DFT (r2SCAN) predicts that the (100) surface of Pt2Ni (space group I4/mmm) (4.1 Å film) has a net magnetization of 0.72 μB per atom.
DFT (PBEsol) gives a (11-20)-oriented surface of Ti2Co3Al2 (space group R3m, rhombohedral) (4.1 Å thick) a net magnetization of 0.27 μB per atom.
HSE03 gives Mn3BeSe4 (space group P-43m, cubic) (remark: not the ground state) a net magnetization of 1.88 μB per atom.
vdW-DF-C09 predicts that a (110)-oriented surface of Co4Ni (space group I4/m, tetragonal) (11.6 Å thick) has a net magnetization of 1.45 μB per atom.
HISS gives a (110)-oriented surface of fluorite neptunium dioxide (9.4 Å thick) a net magnetization of 1.00 μB per atom.
hybrid DFT (HSE06) gives a (100)-oriented surface of Cs2MoOBr5 (space group I4mm, tetragonal) (3.7 Å thick) a net magnetization of 0.11 μB per atom.
HISS gives a (001)-oriented surface of clinopyroxene manganese metagermanate (10.3 Å thick) (remark: not the ground state) a net magnetization of 1.00 μB per atom.
DFT (PBEsol) gives NdAl2Ge2 (space group P-3m1, trigonal) a net magnetization of 0.72 μB per atom.
hybrid DFT (HSE06) gives a (010)-oriented surface of Ti2CrCN2 (space group Immm, orthorhombic) (8.3 Å thick) a net magnetization of 0.50 μB per atom.
DFT (r2SCAN) predicts that CoPt4Cu7 (space group P2/m, monoclinic) has a net magnetization of 0.23 μB per atom.
HISS predicts that a (001)-oriented surface of Hf2CoNi6 (space group C2/m, monoclinic) (17.8 Å thick) has a net magnetization of 0.42 μB per atom.
r2SCAN+rVV10 predicts that Co2PtNi3Al6 (space group P2/m, monoclinic) has a net magnetization of 0.18 μB per atom.
DFT (r2SCAN) predicts that Mn3FeAl2B4 (space group Cm) (remark: doubtful) has a net magnetization of 0.30 μB per atom.
HSE12s gives a (0001) film of Pt3Ag2 (about 12 Å thick, with Ni for the outermost Pt) (remark: doubtful: the run may have ended in a false, metastable or unconverged electronic or spin state) a net magnetization of 0.39 μB per atom.
hybrid DFT (HSE06) predicts that a (001)-oriented surface of Fe2Pd6Cu (space group Fmmm, orthorhombic) (11.6 Å thick) has a net magnetization of 1.03 μB per atom.
vdW-DF-cx predicts that BaAuFeF6 (space group C2, monoclinic) has a net magnetization of 0.56 μB per atom.
DFT (r2SCAN) predicts that V2Ni3 (space group Cmcm, orthorhombic) has a net magnetization of 0.39 μB per atom.
DFT (r2SCAN) predicts that a (11-20)-oriented surface of Cr2ZnC (space group R-3m, rhombohedral) (8.4 Å thick) has a net magnetization of 1.10 μB per atom.
HSE12 predicts that FePt4 (space group I4/m) has a net magnetization of 1.09 μB per atom.
hybrid DFT (HSE06) predicts that a (100)-oriented surface of LaCoSb2 (space group P4/nmm, tetragonal) (6.5 Å thick) has a net magnetization of 0.54 μB per atom.
rVV10 predicts that VSnPtSe6 (space group Cm, monoclinic) has a net magnetization of 0.15 μB per atom.
EV93 predicts that HfTaNb2Ni4Si8 (space group I4mm) has a net magnetization of 0.10 μB per atom.
DFT (r2SCAN) gives Mn3Fe3Sn2 (space group Pm) a net magnetization of 1.90 μB per atom.
HSEsol gives a (100)-oriented surface of SrNi2ZnF8 (space group Cmmm, orthorhombic) (10.2 Å thick) a net magnetization of 0.33 μB per atom.
hybrid DFT (HSE06) predicts that a (101)-oriented surface of Ta3Mo2Fe (space group P4/mmm, tetragonal) (9.0 Å thick) has a net magnetization of 0.32 μB per atom.
DFT (LDA) predicts that a two-dimensional crystal of Mg2VI6 (space group C2/m, monoclinic) (2L) has a net magnetization of 0.33 μB per atom.
r2SCAN+rVV10 gives TiCoAl2 (space group R-3m, rhombohedral) a net magnetization of 0.48 μB per atom.
DFT (r2SCAN) gives Ru6Cu2IrCo6 (space group Cm, monoclinic) (remark: not the ground state) a net magnetization of 0.97 μB per atom.
OFR2 gives Ta2Nb2CrN5 (space group I4mm, tetragonal) (remark: not the ground state) a net magnetization of 0.29 μB per atom.
vdW-DF-cx gives a slab model of the (110) surface of FePd2Zn (about 8 Å thick, with indium in place of the outermost zinc) a net magnetization of 0.83 μB per atom.
DFT (PBEsol) gives Co3Pt4Ni2 (space group C2/m, monoclinic) a net magnetization of 0.91 μB per atom.
LDA+U predicts that TbPo (space group Fm-3m) has a net magnetization of 2.86 μB per atom.